Computed values

formula	system	functional	remark	Zn 2p3/2 CLS relative to the substrate component [eV]
fluorinated wurtzite-phase ZnO(10-10) carrying 11.9 F/nm²	surface Zn atom (bonded to 2 F and O, and to Cl of the adsorbate; 1.3 Å below the adsorbate-free surface's top heavy atom) beside reacted HCl (split into Cl (on Zn) and H (on O)), adsorbate coverage of 0.75 per nm²	HSE06 ΔSCF on r2SCAN+rVV10 geometries	its lab check passed, but had no case like this; the surface is metastable, as it has a lower form; other products may be lower	0.97